Simulation summary

When Al2 Ga1 P3 (P3m1) ([0001] axis strained uniaxially by -0.8%) is calculated with DFT (r2SCAN), the energy relative to the unstrained cell is 0.713 meV/atom and the uniaxial stress, positive in tension is -1.354 GPa.
We ran DFT (PBEsol) on sphalerite ZnTe ([111] axis strained uniaxially by -0.8%) and found that its energy relative to the unstrained cell is 0.494 meV/atom and its uniaxial stress, positive in tension is -0.645 GPa.
We ran DFT (PBEsol) on ordered In₀.₅Al₀.₅P (I-42d) ((001) in-plane biaxial strain of -3%) and found that its energy relative to the unstrained cell is 14.86 meV/atom and its mean in-plane stress, positive in tension is -3.509 GPa.
We ran BEEF-vdW on Si2CSn (Fmm2) (+1.5% biaxial strain in the (010) plane) and found that its energy relative to the unstrained cell is 5.076 meV/atom and its mean in-plane stress, positive in tension is 2.825 GPa.